When a surface Hf atom (bonded to 5 O, and to O of the adsorbate; 1.9 Å below the adsorbate-free surface's top heavy atom) beside reacted EtOH (split into C2H5O (on Hf) and H (on O)) on bare amorphous HfO2 (coverage 0.84 per nm²) is calculated with r2SCAN ΔSCF on r2SCAN+rVV10 geometries (remark: its lab check passed, but had no case like this; one small patch, and a learned potential made the glass; its calibration, in a metal, may not carry over; other products may be lower; less sure for a transition metal in a compound), the core-level Hf 4f7/2 binding energy (from the vacuum level of the adsorbate-free surface, calibrated to one measured line) is 21.59 eV.